Computed values

1. ULiN2 in I41/amd, tetragonal: r²SCAN distance to the next valence band of its spin 1.90 eV
2. C3H7CdNO6 in Pna21, orthorhombic: r²SCAN+rVV10 energy above hull 101 meV/atom, cohesive energy 4.39 eV/atom, density 2.54 g/cm³